DFT results

At the RPBE on r2SCAN geometries level, K migration by the vacancy mechanism in TiSi (Pnma) (on Si's site, paired with a vacancy of Si, axes b < c < a) (remark: not checked against measurements; the host rearranges differently round the pair and the lone vacancy; in the lowest pair an atom of Ti has filled the Si vacancy and left its own site empty) shows a solute–vacancy binding enthalpy at 0 K (positive when the pair is bound) of 1.57 eV.
At the r2SCAN meta-GGA level, K diffusing by the vacancy mechanism in AlTi2N (P63/mmc, No. 194) (substituting for Al, as a complex with a vacant Al site) (remark: not checked against measurements) shows a solute–vacancy binding enthalpy at 0 K (positive when the pair is bound) of 0.89 eV.